Crystal	Symmetry	Theory	Result
orthorhombic Ti6NbRu5	Immm	r2SCAN	mean Bader effective charge Q_B of Ti 1.33 e; mean Bader effective charge Q_B of Nb -0.17 e; mean Bader effective charge Q_B of Ru -1.56 e
trigonal K3CaNi2F9	P-3m1	r2SCAN+U	mean Bader effective charge Q_B of K 0.90 e; mean Bader effective charge Q_B of Ca 1.65 e; mean Bader effective charge Q_B of Ni 1.49 e; mean Bader effective charge Q_B of F -0.81 e
monoclinic La2Ru2Zn2C	C2/m	r2SCAN	mean Bader effective charge Q_B of La 1.47 e; mean Bader effective charge Q_B of Ru -0.48 e; mean Bader effective charge Q_B of Zn -0.44 e; mean Bader effective charge Q_B of C -1.09 e
wurtz-kesterite Li2ZnGeSe4	-	r2SCAN	mean Bader effective charge Q_B of Li 0.88 e; mean Bader effective charge Q_B of Zn 0.83 e; mean Bader effective charge Q_B of Ge 1.09 e; mean Bader effective charge Q_B of Se -0.92 e
tetragonal HfPd5Al	P4/mmm	r2SCAN	mean Bader effective charge Q_B of Hf 1.85 e; mean Bader effective charge Q_B of Pd -0.76 e; mean Bader effective charge Q_B of Al 1.97 e
orthorhombic Cs5Cu3I2Cl6	Cmcm	r2SCAN+rVV10	mean Bader effective charge Q_B of Cs 0.85 e; mean Bader effective charge Q_B of Cu 0.50 e; mean Bader effective charge Q_B of I -0.57 e; mean Bader effective charge Q_B of Cl -0.77 e
monoclinic disodium hydrogen phosphate	P2_1	r2SCAN	mean Bader effective charge Q_B of Na 0.89 e; mean Bader effective charge Q_B of H 0.65 e; mean Bader effective charge Q_B of P 3.85 e; mean Bader effective charge Q_B of O -1.57 e
orthorhombic Ag2SbSe2S	Cmc2_1	r2SCAN+rVV10	mean Bader effective charge Q_B of Ag 0.38 e; mean Bader effective charge Q_B of Sb 1.07 e; mean Bader effective charge Q_B of Se -0.54 e; mean Bader effective charge Q_B of S -0.74 e
hexagonal NdMgPt	P-62m	r2SCAN	mean Bader effective charge Q_B of Nd 1.42 e; mean Bader effective charge Q_B of Mg 1.40 e; mean Bader effective charge Q_B of Pt -2.83 e
dhcp Nd	P63/mmc	r2SCAN	mean Bader effective charge Q_B of Nd 0.00 e
monoclinic Sr6AlMo3O14	C2	r2SCAN+U	mean Bader effective charge Q_B of Sr 1.60 e; mean Bader effective charge Q_B of Al 2.59 e; mean Bader effective charge Q_B of Mo 2.40 e; mean Bader effective charge Q_B of O -1.39 e
cubic TiNiAuZn	F-43m	r2SCAN	mean Bader effective charge Q_B of Ti 1.50 e; mean Bader effective charge Q_B of Ni -0.51 e; mean Bader effective charge Q_B of Au -1.27 e; mean Bader effective charge Q_B of Zn 0.27 e
BaCaMg2Ga2	P-3m1	r2SCAN	mean Bader effective charge Q_B of Ba 1.20 e; mean Bader effective charge Q_B of Ca 1.27 e; mean Bader effective charge Q_B of Mg 1.18 e; mean Bader effective charge Q_B of Ga -2.41 e
monoclinic Cs2Cd2SnTe4	C2/m	r2SCAN+rVV10	mean Bader effective charge Q_B of Cs 0.76 e; mean Bader effective charge Q_B of Cd 0.55 e; mean Bader effective charge Q_B of Sn 0.76 e; mean Bader effective charge Q_B of Te -0.85 e
monoclinic C13H12BrF3O2	P2_1	r2SCAN+rVV10	mean Bader effective charge Q_B of C 0.24 e; mean Bader effective charge Q_B of H 0.12 e; mean Bader effective charge Q_B of O -1.18 e; mean Bader effective charge Q_B of Br -0.07 e; mean Bader effective charge Q_B of F -0.68 e
tetragonal niobium monosulfide	I4_1md	r2SCAN	mean Bader effective charge Q_B of Nb 1.26 e; mean Bader effective charge Q_B of S -1.26 e
Ba5TiN4F2	Amm2	r2SCAN	mean Bader effective charge Q_B of Ba 1.37 e; mean Bader effective charge Q_B of Ti 1.96 e; mean Bader effective charge Q_B of N -1.77 e; mean Bader effective charge Q_B of F -0.88 e
orthorhombic La4SiBiN	Cmcm	r2SCAN+rVV10	mean Bader effective charge Q_B of La 1.39 e; mean Bader effective charge Q_B of Si -2.05 e; mean Bader effective charge Q_B of Bi -1.76 e; mean Bader effective charge Q_B of N -1.77 e
L21 Ni2NbAl	-	r2SCAN	mean Bader effective charge Q_B of Ni -1.28 e; mean Bader effective charge Q_B of Nb 1.11 e; mean Bader effective charge Q_B of Al 1.45 e
monoclinic Tl3InSb2Se6	C2/m	r2SCAN+rVV10	mean Bader effective charge Q_B of Tl 0.53 e; mean Bader effective charge Q_B of In 1.23 e; mean Bader effective charge Q_B of Sb 1.03 e; mean Bader effective charge Q_B of Se -0.82 e
CaAlB3O7	Cmme	r2SCAN	mean Bader effective charge Q_B of Ca 1.67 e; mean Bader effective charge Q_B of Al 2.59 e; mean Bader effective charge Q_B of B 2.43 e; mean Bader effective charge Q_B of O -1.65 e
BaSbO(BO3)	Pnma	r2SCAN	mean Bader effective charge Q_B of Ba 1.66 e; mean Bader effective charge Q_B of Sb 1.85 e; mean Bader effective charge Q_B of B 2.40 e; mean Bader effective charge Q_B of O -1.48 e
NbIr	P21/m	r2SCAN	mean Bader effective charge Q_B of Nb 1.30 e; mean Bader effective charge Q_B of Ir -1.30 e
LiTaSiO5	C2/c	r2SCAN	mean Bader effective charge Q_B of Li 0.91 e; mean Bader effective charge Q_B of Ta 3.13 e; mean Bader effective charge Q_B of Si 3.33 e; mean Bader effective charge Q_B of O -1.48 e
rhombohedral CsNF6	R-3m	r2SCAN	mean Bader effective charge Q_B of Cs 0.96 e; mean Bader effective charge Q_B of N 1.10 e; mean Bader effective charge Q_B of F -0.34 e
monoclinic BaNiIn	C2/m	r2SCAN	mean Bader effective charge Q_B of Ba 1.16 e; mean Bader effective charge Q_B of Ni -0.64 e; mean Bader effective charge Q_B of In -0.52 e
trigonal CoPt2O6	P-31m	r2SCAN+U	mean Bader effective charge Q_B of Co 1.56 e; mean Bader effective charge Q_B of Pt 1.77 e; mean Bader effective charge Q_B of O -0.85 e
orthorhombic RaSr3Sn2	Pmc2_1	r2SCAN	mean Bader effective charge Q_B of Ra 1.13 e; mean Bader effective charge Q_B of Sr 1.28 e; mean Bader effective charge Q_B of Sn -2.49 e
CrB-type YbSi	-	r2SCAN	mean Bader effective charge Q_B of Yb 1.30 e; mean Bader effective charge Q_B of Si -1.30 e
CaIr2Al2	P4/nmm	r2SCAN	mean Bader effective charge Q_B of Ca 1.44 e; mean Bader effective charge Q_B of Ir -2.68 e; mean Bader effective charge Q_B of Al 1.95 e
monoclinic Ti3Pd4Cu2	C2/c	r2SCAN	mean Bader effective charge Q_B of Ti 1.48 e; mean Bader effective charge Q_B of Pd -0.88 e; mean Bader effective charge Q_B of Cu -0.46 e
La3Pt6Zn2	Im-3m	r2SCAN	mean Bader effective charge Q_B of La 1.44 e; mean Bader effective charge Q_B of Pt -0.83 e; mean Bader effective charge Q_B of Zn 0.38 e